Simulation summary

Crystal, Case, Theory, Remark, Energy of the uncleaved crystal above the bulk monoclinic phase (space group P21/c) [meV per cation]
unsupported 3-cation-layer Hf0.5Zr0.5O2 (112) slab cleaved from the tetragonal P42/nmc phase, "Miller indices refer to a 3.6 × 3.6 × 5.2 Å cell, alternating Hf and Zr planes, clean surfaces, symmetry-constrained", one-shot HSE06 on r2SCAN+rVV10 orbitals and geometries, not checked against measurements, 125.9
a free-standing (001) film of 6 cation layers cut from tetragonal (P42/nmc) HfO2, "indexed on a 3.6 × 3.6 × 5.2 Å cell, with 1 × (O replaced by 2 Cl) on each face per 25 Å² cell", r2SCAN+rVV10, not checked against measurements, 127.8
nonpolar o-phase (Pbcn) ZrO2 (001) film with 6 layers of metal ions and vacuum on both sides, "indices based on a 5.0 × 5.6 × 5.2 Å unit cell, bare surfaces", LDA on r2SCAN+rVV10 geometries, not checked against measurements, 198.1